With DFT (PBEsol), we obtain for ZrVSi2O7 [C2, no. 5] a formation energy per atom of -2.8 eV atom⁻¹. Calculations on Cs2V2TeSSe4 [P1, no. 1] with DFT (PBEsol) yield a mean atomic volume of 30 Å³ per atom. With HSE06+D3(BJ), we obtain for TiSn3S6Te2 [P3m1] (-4.5% uniaxial strain along [11-20], other dimensions held) a D(E) averaged from about 0.4 eV below to about 0.4 eV above EF of 0.189 states/eV per atom, a strain energy per atom of 18.85 meV per atom and a longitudinal stress in uniaxial tension (+) or compression (−) of -6.163 GPa. Calculations on LuY2Cu [P4/mmm, no. 123] with r2SCAN meta-GGA yield a theoretical density of 6.583 g/cm^3, a mean nearest-neighbour (NN) spacing of 3.113 Å, an a-axis length of 3.463 Å, a c of 8.754 Å and an average Lu-site bond length (12 nearest neighbors) of 3.561 Å.